Calculated properties

Formula; Theory; Remark; Result
amorphous Zr36Al34Hf30 oxide; r²SCAN with HSE06's shift; a learned potential made the glass; "calculated Tauc gap 5.37 eV; refractive index n at λ = 633 nm 2.021"
amorphous Al75Y25 oxide; DFT (r2SCAN); a learned potential made the glass; static dielectric constant ε_0 11.3
a-Zn0.48Sn0.33W0.19Ox; r²SCAN with HSE06's shift; a learned potential made the glass; "calculated Tauc gap 3.45 eV; refractive index n at λ = 633 nm 2.053"
amorphous Ge33Sb30Se37; r²SCAN+rVV10; a learned potential made the glass; "density (d) 5.216 g cm⁻³; Young's modulus 30.9 GPa; CN_avg 3.02; mean nearest-neighbour bond distance 2.596 Å; energy of formation -0.0443 eV per atom"
amorphous Sb37Ga17Te40Se6; r²SCAN with HSE06's shift; a learned potential made the glass; refractive index n at λ = 1550 nm 4.492
a-La-Al-Si-O-N (cation ratio La:Al:Si = 85:9:6, N/(N+O) = 0.06); r²SCAN with HSE06's shift; a learned potential made the glass; "calculated Tauc gap 4.09 eV; refractive index n at λ = 633 nm 2.081"
a-TiTeOx (Ti:Te = 49:51); DFT (r2SCAN); a learned potential made the glass; static dielectric constant ε_0 21.9
amorphous Ta61Hf39 oxide; DFT (r2SCAN); a learned potential made the glass; static dielectric constant ε_0 16.8
amorphous Hf60La40 oxynitride with 17% N; DFT (r2SCAN); a learned potential made the glass; static dielectric constant ε_0 23.6
a-Ge–Sb–Te–Se (45 at.% Ge, 17 at.% Sb, 10 at.% Te and 28 at.% Se); r²SCAN+rVV10; a learned potential made the glass; "density (d) 5.254 g cm⁻³; Young's modulus 35.1 GPa; CN_avg 3.12; mean nearest-neighbour bond distance 2.582 Å; energy of formation -0.00803 eV per atom"
a-Ge–As–Te–Se (25 at.% Ge, 14 at.% As, 18 at.% Te and 43 at.% Se); r²SCAN with HSE06's shift; "a learned potential made the glass; this method failed a lab check: Tauc gap, between like materials"; calculated Tauc gap 0.982 eV
a-Zr0.45La0.44Al0.11Ox; r²SCAN with HSE06's shift; a learned potential made the glass; "calculated Tauc gap 5.31 eV; refractive index n at λ = 633 nm 2.067"
a-B0.66Ba0.34Ox; r²SCAN with HSE06's shift; a learned potential made the glass; "calculated Tauc gap 6.13 eV; refractive index n at λ = 633 nm 1.630"
amorphous Ga27Ge18Se55; DFT (r2SCAN); a learned potential made the glass; static dielectric constant ε_0 14.6
a-Si-Ta-O-N (cation ratio Si:Ta = 83:17, N/(N+O) = 0.12); DFT (r2SCAN); a learned potential made the glass; ΔE_f -2.618 eV per atom
amorphous silicon-boron (32 at.% Si and 68 at.% B, density 2.172 g/cm³); r²SCAN with HSE06's shift; "a learned potential made the glass; this method failed a lab check: refractive index"; refractive index n at λ = 633 nm 3.626